Simulation summary

Compound & Space group & System & Theory & Remark & Result \\
\hline
4H-SiC & - & C_Si–Mg_Si complex, on a hexagonal Si lattice site and a quasi-cubic Si lattice site, respectively, total spin moment 3 μB in the +1 charge state and 2 μB in the 0 charge state & HISS & the spin is unsure; such values missed their lab check & emission width at 0 K (electron capture at charge +1) 0.42 eV \\
α-Al2O3 & - & C_O–V_O complex, net spin moment: 1 μB for charge +3, 0 μB for charge +2 & r2SCAN meta-GGA & it has rearranged away from the named sites; one charge is never the lowest (negative U); such values missed their lab check & emission width at 0 K (electron capture at charge +3) 0.79 eV \\
baddeleyite-type HfO2 & - & Nb_Hf–Si_Hf complex, M_tot = 2 μ_B at q = -1, M_tot = 1 μ_B at q = -2, metastable state at q = -2 & DD-r²SCAN & the host also self-traps holes; such values missed their lab check & emission width at 0 K (hole capture at charge -2) 0.50 eV \\
wurtzite AlN & P6_3mc, No. 186 & point defect K_Al, net spin moment: 0 μB for charge 0, 1 μB for charge -1 & DD-r²SCAN & the spin is unsure; may be a broken-symmetry spin state; such values missed their lab check & emission width at 0 K (electron capture at charge 0) 0.52 eV; emission width at 0 K (hole capture at charge -1) 0.52 eV \\
beta-Ga2O3 & C2/m & Co on Ga's site, on the Ga site with 6 O neighbours at a mean 2.00 Å, net spin 0 μB at charge 0 and 1 μB at charge -1, in a metastable form at charge -1 & HISS & the spin is unsure; a lower electronic state was found; the host also self-traps holes; such values missed their lab check & emission width at 0 K (hole capture at charge -1) 0.66 eV \\
diamond cubic Si & Fd-3m, No. 227 & Pt_Si–C_i complex, M_tot = 0 μ_B at q = 0, M_tot = 1 μ_B at q = -1, metastable state at q = -1 & r2SCAN meta-GGA & the same atoms are lower as another defect; the spin is unsure; such values missed their lab check & emission width at 0 K (electron capture at charge 0) 0.08 eV; emission width at 0 K (hole capture at charge -1) 0.07 eV \\
C-type Y2O3 & - & point defect Si_Y, 6-coordinate Y site, mean Y–O bond length 2.28 Å, spin-only moments 0 μB (charge -1) and 1 μB (charge -2), charge -2 in a higher-lying local minimum & HSE06 hybrid DFT & it has rearranged away from the named sites; the host also self-traps holes; such values missed their lab check & emission width at 0 K (hole capture at charge -2) 0.55 eV \\
monoclinic ZrO2 & - & point defect Mn_Zr, net spin moment: 4 μB for charge -1, 5 μB for charge -2 & DD-r²SCAN & the host also self-traps holes; such values missed their lab check & emission width at 0 K (hole capture at charge -2) 0.52 eV \\
ordered Hf0.5Zr0.5O2 & Pc, No. 7 & Si_Hf–V_O complex, on the O sublattice with 2 Hf and 1 Zr neighbours, average bond length 2.11 Å, total magnetization 0 μB for q = +2 and 1 μB for q = +1 & HSE06 hybrid DFT & one charge is never the lowest (negative U); the host also self-traps holes; such values missed their lab check & emission width at 0 K (hole capture at charge +1) 0.51 eV \\
beta-Si3N4 & - & P_Si–V_N complex, N site with 3 Si ligands, mean bond length 1.74 Å, net spin moment 0 μB when the charge is 0 and 1 μB when it is -1 & HISS & one charge is never the lowest (negative U); such values missed their lab check & emission width at 0 K (hole capture at charge -1) 0.66 eV \\